[r²SCAN+rVV10 with HSE06 band edges] cubic Gd2O3(110)/tetragonal MgF2(100) heterojunction (remark: 4f levels left out): valence offset (film less substrate) = 3.83 eV, conduction offset (film less substrate) = -0.41 eV
[r²SCAN+rVV10 with HSE06 band edges] cubic ZnS(110)/orthorhombic Ca3SiO(001) heterojunction: valence offset (film less substrate) = -2.53 eV, conduction offset (film less substrate) = 0.32 eV
[r²SCAN+rVV10 with HSE06 band edges] cubic CaO(100)/monoclinic Y2MoO6(110) heterojunction: valence offset (film less substrate) = 2.01 eV, conduction offset (film less substrate) = 3.99 eV
[r²SCAN+rVV10 with HSE06 band edges] tetragonal LaCuOSe(102)/orthorhombic PdS2(001) heterojunction: valence offset (film less substrate) = 0.08 eV, conduction offset (film less substrate) = 1.80 eV
[r²SCAN+rVV10 with HSE06 band edges] trigonal Se(10-10)/tetragonal BaO2(001) heterojunction: valence offset (film less substrate) = 0.25 eV, conduction offset (film less substrate) = -2.04 eV
[r²SCAN+rVV10 with dielectric-dependent hybrid r²SCAN band edges] P-4m2 AlInAs2(001) [zincblende (100)] on I-42d CdSnP2(100), fit 3 (remark: not checked against measurements): valence offset (film less substrate) = 0.11 eV, conduction offset (film less substrate) = 0.41 eV
[hybrid DFT (HSE06)] zinc-blende BeTe(110)/tetragonal AlGaAs2(100) [zincblende (110)] heterojunction, fit 3 (remark: this method missed its lab check): valence offset (film less substrate) = -0.02 eV, conduction offset (film less substrate) = 0.59 eV
[r²SCAN+rVV10 with HSE06 band edges] Fm-3m CrN(100) on I4/mmm Ba3In2O6(001): valence offset (film less substrate) = 1.20 eV, conduction offset (film less substrate) = 0.70 eV
[r²SCAN+rVV10 with HSE06 band edges] cubic KBr(100)/rock-salt MgO(100) heterojunction: valence offset (film less substrate) = -0.23 eV, conduction offset (film less substrate) = -1.41 eV
[r²SCAN+rVV10 with HSE06 band edges] P-43m Cu3TaS4(110) on Pnma K2SO4(001): valence offset (film less substrate) = 2.34 eV, conduction offset (film less substrate) = -2.39 eV
[r²SCAN+rVV10 with HSE06 band edges] SnSe(100) [Pnma]/rhombohedral LaCuO2(11-20) heterojunction: valence offset (film less substrate) = 1.21 eV, conduction offset (film less substrate) = -1.62 eV
[r²SCAN+rVV10 with HSE06 band edges] zircon-type HfSiO4(100)/rhombohedral CuInO2(01-12) heterojunction: valence offset (film less substrate) = -2.23 eV, conduction offset (film less substrate) = 3.38 eV
[r²SCAN+rVV10 with HSE06 band edges] cubic HfO2(111)/monoclinic LuNbO4(22-1) heterojunction: valence offset (film less substrate) = 0.55 eV, conduction offset (film less substrate) = 0.78 eV
[r²SCAN+rVV10 with HSE06 band edges] tetragonal MgF2(110)/tetragonal SnO2(100) heterojunction: valence offset (film less substrate) = -1.87 eV, conduction offset (film less substrate) = 4.90 eV
[r²SCAN+rVV10 with HSE06 band edges] rhombohedral InBO3(10-14)/cubic YN(100) heterojunction: valence offset (film less substrate) = -3.38 eV, conduction offset (film less substrate) = 0.32 eV
[r²SCAN+rVV10 with HSE06 band edges] P42/mnm GeO2(100) on P3121 Te(10-10): valence offset (film less substrate) = -3.75 eV, conduction offset (film less substrate) = -0.41 eV
[r²SCAN+rVV10 with HSE06 band edges] I-42d MgGeP2(100) on P-4m2 Si3Ge(110) [diamond structure (100)], fit 3 (remark: not checked against measurements): valence offset (film less substrate) = -0.63 eV, conduction offset (film less substrate) = 0.64 eV
[r²SCAN+rVV10 with HSE06 band edges] cubic ScPtSb(110)/tetragonal SnO2(110) heterojunction: valence offset (film less substrate) = 3.62 eV, conduction offset (film less substrate) = 1.54 eV
[r²SCAN+rVV10 with HSE06 band edges] tetragonal ZnSnP2(100)/orthorhombic InVO4(011) heterojunction: valence offset (film less substrate) = 2.69 eV, conduction offset (film less substrate) = -0.24 eV
[r²SCAN+rVV10 with HSE06 band edges] trigonal Er2O2Se(01-11)/monoclinic LaNbO4(010) heterojunction (remark: 4f levels left out): valence offset (film less substrate) = 2.96 eV, conduction offset (film less substrate) = 0.67 eV
[r²SCAN+rVV10] tetragonal CdSnAs2(110)/cubic CdS(110) heterojunction (remark: not checked against measurements): valence offset (film less substrate) = 1.14 eV, conduction offset (film less substrate) = -0.37 eV
[r²SCAN+rVV10 with HSE06 band edges] P63/mmc MgMoN2(0001) on Pbam Ca2SnO4(010): valence offset (film less substrate) = 3.74 eV, conduction offset (film less substrate) = 0.54 eV
[r²SCAN+rVV10 with HSE06 band edges] Fm-3m CoO(100) on P63/mmc AgCoO2(10-10): valence offset (film less substrate) = 0.53 eV, conduction offset (film less substrate) = 1.35 eV
[r²SCAN+rVV10 with HSE06 band edges] rhombohedral Ag3AsSe3(11-20)/TiO2(110) [P42/mnm] heterojunction: valence offset (film less substrate) = 2.77 eV, conduction offset (film less substrate) = 0.74 eV
[r²SCAN+rVV10 with HSE06 band edges] rhombohedral NaNO3(0001)/SiO2(101) [P41212] heterojunction: valence offset (film less substrate) = 1.58 eV, conduction offset (film less substrate) = -0.85 eV
[r²SCAN+rVV10 with HSE06 band edges] orthorhombic InS(010)/orthorhombic LaScO3(111) heterojunction: valence offset (film less substrate) = 1.33 eV, conduction offset (film less substrate) = -2.62 eV
[r²SCAN+rVV10 with HSE06 band edges] R-3m LiCoO2(10-14) on Pnma CaTiO3(010): valence offset (film less substrate) = 0.90 eV, conduction offset (film less substrate) = 1.23 eV
[r²SCAN+rVV10 with HSE06 band edges] orthorhombic GeS(100)/monoclinic HgCdO2(100) heterojunction: valence offset (film less substrate) = 1.32 eV, conduction offset (film less substrate) = 1.16 eV
[r²SCAN+rVV10 with HSE06 band edges] Fm-3m GeTe(100) on R-3 CaPdF6(11-20): valence offset (film less substrate) = 3.77 eV, conduction offset (film less substrate) = -0.39 eV
[r²SCAN+rVV10 with dielectric-dependent hybrid r²SCAN band edges] I-42d AgAlTe2(101) on I-42d AgGaTe2(101), fit 2 (remark: not checked against measurements): valence offset (film less substrate) = -0.34 eV, conduction offset (film less substrate) = 0.79 eV
[r²SCAN+rVV10] F-43m CdSe(110) on F-43m InAs(110): valence offset (film less substrate) = -0.70 eV
[r²SCAN+rVV10 with HSE06 band edges] β-Mg2V2O7(001)/cubic MnS(100) heterojunction: valence offset (film less substrate) = -3.25 eV, conduction offset (film less substrate) = -1.85 eV